DFT results

SevenNet-l3i5 (machine-learned potential) predicts that Ba4Cu2Au (P1) (P1 order) has a θD from the mean sound velocity of 133.9 K.
r2SCAN gives Al₄GaBAs₆ (P3m1, trigonal) a θD from the mean sound velocity of 404.7 K.
PBEsol predicts that NiW₂TiSi₄ (Pm, monoclinic) has a θD from the mean sound velocity of 354.8 K.
EAM (force field) gives Co₅Zr (P6/mmm, hexagonal) a θD from the mean sound velocity of 412.7 K.
PBEsol predicts that Ca₃SeTe₂ (P-3m1, trigonal) has a θD from the mean sound velocity of 273.1 K.
HSE06 predicts that NiCu2Sn4 (C2/m) has a θD from the mean sound velocity of 281.1 K.
HSE06 gives Mo₂Cu₂O₇ (P-1, triclinic) a θD from the mean sound velocity of 266.4 K.
r2SCAN gives YIrIn (C2/m) a θD from the mean sound velocity of 210.4 K.
PBEsol gives Sn₄Ag₂Co (C2/m, monoclinic) (on the lattice of PdAg2Sn4) a θD from the mean sound velocity of 235.2 K.
r2SCAN predicts that Ru₃Cr (Pmmn, orthorhombic) has a θD from the mean sound velocity of 546.2 K.
vdW-DF2 predicts that vanadium dioxide (Fm-3m, cubic) has a θD from the mean sound velocity of 703.6 K. In experiments on VO2 (phase not stated), the Debye temperature is 750 K (150 to 300 K, calorimetric, heat capacity).
PBEsol predicts that YSO (Cm) has a θD from the mean sound velocity of 360.3 K.
MACE-MPA-0 (machine-learned potential) gives Al4SbAs3 (Amm2) a θD from the mean sound velocity of 323.4 K.
PBEsol predicts that Co₄Nb₃Ge₄ (Immm, orthorhombic) (on the lattice of Hf3Co4Ge4) has a θD from the mean sound velocity of 422.7 K.
r2SCAN gives NiPt₄RuSi₄ (Amm2, orthorhombic) (on the lattice of RuPt4NiGe4) a θD from the mean sound velocity of 292.9 K.
r2SCAN predicts that RuAlNb (Pmma, orthorhombic) has a θD from the mean sound velocity of 416.9 K.
r2SCAN gives Y2PtZn (P4/mmm) (on the lattice of Y2NiZn) a θD from the mean sound velocity of 275.1 K.
PBEsol gives MoSc₆O₁₂ (R-3, rhombohedral) a θD from the mean sound velocity of 620.7 K.
EAM (force field) gives Cu₆AgNi (Pmm2, orthorhombic) a θD from the mean sound velocity of 245.5 K.
PET-MAD-S 1.6 (machine-learned potential) gives Al₈GaInAs₄P₆ (Pm, monoclinic) a θD from the mean sound velocity of 418.4 K.
SevenNet-l3i5 (machine-learned potential) predicts that CrPt2Cu (P4/mmm) has a θD from the mean sound velocity of 297.1 K.
r2SCAN gives BaAuGa2 (Cmcm) a θD from the mean sound velocity of 188.6 K.
HSE06 predicts that ZnPdY₂ (P4/mmm, tetragonal) has a θD from the mean sound velocity of 275.2 K.
PBEsol predicts that Ga₂InScO₆ (Imm2, orthorhombic) has a θD from the mean sound velocity of 544.1 K.
PBEsol gives SiGe (P6₃mc, hexagonal) a θD from the mean sound velocity of 452.4 K.
HSE06 gives Pt₂Ca₃Sr₂ (C2/m, monoclinic) a θD from the mean sound velocity of 175.2 K.
PBEsol predicts that AgPbSeF (P4/nmm) has a θD from the mean sound velocity of 207.7 K.
GFN1-xTB (tight binding) predicts that Al6P4SbAs (C222) has a θD from the mean sound velocity of 372.8 K.
PET-OMat-S (machine-learned potential) predicts that Ir₆CrRu (P4/mmm, tetragonal) (remark: not the ground state) has a θD from the mean sound velocity of 444.6 K.
r2SCAN gives MnPdY (Pmma, orthorhombic) (remark: not the ground state; doubtful) a θD from the mean sound velocity of 275.2 K.
PBEsol predicts that MoHf₁₁ (Immm, orthorhombic) has a θD from the mean sound velocity of 198.8 K.
r2SCAN gives CuRu₂Hf (P4/mmm, tetragonal) a θD from the mean sound velocity of 362.4 K.